Calculated properties

## gaseous BF3(thf), name: trifluoro(tetrahydrofuran)boron
ωB97M-V//ωB97X-D3(BJ) results
remark: not checked against measurements
vertical ionization energy: 11.58 eV
adiabatic ionization energy (the cation is in loosely held pieces): 9.79 eV